Calculated properties

DFT (r2SCAN) predicts that La2Ni4Ga5 in No. 69 has a number of electrons in occupied 4s states per Ga atom of 1.1, a gallium 4s band centre (filled states only, Fermi level at zero) of -6.84 eV, a number of electrons in occupied 4p states per Ga atom of 2.3 and a gallium 4p band centre (filled states only, Fermi level at zero) of -3.36 eV.

DFT (r2SCAN) predicts that Tb5Tl3 in No. 193 has a number of electrons in occupied 5d states per Tb atom of 1.9, a terbium 5d band centre (filled states only, Fermi level at zero) of -1.27 eV, a number of electrons in occupied 6s states per Tl atom of 1.3, a thallium 6s band centre (filled states only, Fermi level at zero) of -6.66 eV, a number of electrons in occupied 6p states per Tl atom of 2.5 and a thallium 6p band centre (filled states only, Fermi level at zero) of -1.29 eV.